compound; space group; case; method; remark; result
gallium arsenide; -; point defect Fe_i, with the pure elements as reservoirs; r2SCAN with HSE06 band edges; "a lower state may be missing; not checked against measurements"; "formation energy with Fermi level in mid gap 2.40 eV; most stable charge with Fermi level in mid gap 1 e"
4H-silicon carbide; -; point defect Te_C, on the 2a site with 4 Si neighbours at a mean 1.89 Å, with the pure elements as reservoirs; rev-vdW-DF2 with HSE06 band edges; "a lower state may be missing; not converged with the cell's size; not checked against measurements"; "formation energy with Fermi level in mid gap 6.89 eV; most stable charge with Fermi level in mid gap 2 e"
HfZrO4; P-1; interstitial As, an ordered alloy, in the growth that favours it most, with chemical potentials relative to the elements of 0 eV for As; r2SCAN with HSE06 band edges; "a lower state may be missing; not checked against measurements"; formation energy with Fermi level in mid gap 4.27 eV
magnesium oxide; -; point defect Zr_Mg, with the pure elements as reservoirs; HSE06; "a hybrid suits this metal reservoir poorly; not checked against measurements"; "formation energy with Fermi level in mid gap -0.43 eV; most stable charge with Fermi level in mid gap 2 e; formation energy with Fermi level at valence band top (charge +2) -6.97 eV; formation energy with Fermi level at valence band top (charge +1) -2.08 eV; formation energy with Fermi level at valence band top (charge 0) 3.78 eV"
rutile GeO2; P42/mnm; interstitial Zn, with the pure elements as reservoirs; r2SCAN with HSE06 band edges; "a lower state may be missing; not checked against measurements"; "formation energy with Fermi level in mid gap 1.50 eV; most stable charge with Fermi level in mid gap 2 e"
carbon; #227; point defect Pb_C, with the pure elements as reservoirs; HSE06; "not converged with the cell's size; not checked against measurements"; "formation energy with Fermi level in mid gap 17.09 eV; most stable charge with Fermi level in mid gap 0.00 e; formation energy with Fermi level at valence band top (charge 0) 17.09 eV"
orthorhombic tantalum(V) nitride; -; point defect Li_i, with the pure elements as reservoirs; HSE06; "a lower state may be missing; not checked against measurements"; "formation energy with Fermi level in mid gap -2.05 eV; most stable charge with Fermi level in mid gap 1 e; formation energy with Fermi level at valence band top (charge +1) -3.18 eV"
Mg3CdTe4; #215; point defect Mn_Cd, an ordered alloy, with the pure elements as reservoirs; HSE06; "a hybrid suits this metal reservoir poorly; not checked against measurements"; "formation energy with Fermi level in mid gap -0.82 eV; most stable charge with Fermi level in mid gap 0.00 e; formation energy with Fermi level at valence band top (charge 0) -0.82 eV"